DFT results

rev-vdW-DF2 run on Cd2SeTe (space group P4/nmm), P4/nmm symmetry prior to optimization finished: density of states within about 0.2 eV of the Fermi level = 0.350 states/eV per atom
PBE run on ZrTi6N7 (space group R-3m), +1.5% uniaxial strain along [1-100] finished: density of states within about 0.4 eV of the Fermi level = 0.423 states/eV per atom, energy relative to the unstrained cell = 2.654 meV/atom, uniaxial stress, positive in tension = 5.867 GPa